Calculated properties

Within HSE06@PBE, zinc-blende BP [F-43m] (at 20 GPa) is found to have a computed band gap of 1.83 eV. Experimentally, BP (F-43m) at ambient pressure has a band gap of 2.1 eV (indirect). Within r2SCAN+D3(BJ), RbN3 [P4/mmm] ((100)-plane biaxial strain: +1.5%) is found to have a computed band gap of 4.19 eV.